Computed values

## TiSiC2 (P-4m2), biaxially strained by -0.8% in the (110) plane
PET-MAD-S 1.6 (machine-learned potential) results
strain-induced change in total energy: 1.116 meV atom⁻¹
mean biaxial stress (tension positive): -1.909 GPa